DFT results

the reaction CH3CH(CH3)OH* → CH3CH(CH2)OH* + H* on Ir(111) precovered with 1.9 (Cp) per nm², 1.61 nm² cell by harmonic transition-state theory on rev-vdW-DF2 (remark: this method missed its lab check on clean surfaces' barriers; the layer has a lower arrangement that the search missed; may be too fast, as any rise to the separated fragments isn't counted) -> log₁₀ of the forward rate constant kf (s⁻¹) at 200 °C 4.9, log₁₀ of the forward rate constant kf (s⁻¹) at 300 °C 6.2, log₁₀ of the forward rate constant kf (s⁻¹) at 400 °C 7.0, log10 γ (reaction probability per gas-phase collision with the surface, no blocking by the layer, 300 °C) -4.8
CHCC(O)CHCHCC* dissociation into CCCHCHCO* and CHC* on Rh(100) by harmonic transition-state theory on r2SCAN+rVV10//rev-vdW-DF2 (remark: the same calculation in rev-vdW-DF2 missed its lab check on barriers) -> log₁₀ of the forward rate constant kf (s⁻¹) at 200 °C 5.4, log₁₀ of the forward rate constant kf (s⁻¹) at 300 °C 6.8, log₁₀ of the forward rate constant kf (s⁻¹) at 400 °C 7.8, log10 of the reverse rate coefficient in s⁻¹ per surface site at 300 °C, for unit coverages of the reacting species -1.4
CH₃CH(CH₃)OH* → CH₃C(CH₃)OH* + H* on Ru(0001) precovered with 5.9 Cl/nm², surface cell area 1.02 nm² by harmonic transition-state theory on r2SCAN+rVV10//rev-vdW-DF2 (remark: the same calculation in rev-vdW-DF2 missed its lab check on clean surfaces' barriers; the barrier may be too high, as the path starts above the reactants' lowest state; the barrier may be too low, as DFT didn't follow the whole path; may be too fast, as any rise to the separated fragments isn't counted) -> log₁₀ of the forward rate constant kf (s⁻¹) at 200 °C -1.4, log₁₀ of the forward rate constant kf (s⁻¹) at 300 °C 1.3, log₁₀ of the forward rate constant kf (s⁻¹) at 400 °C 3.1, log10 γ (reaction probability per gas-phase collision with the surface, no blocking by the layer, 300 °C) -5.8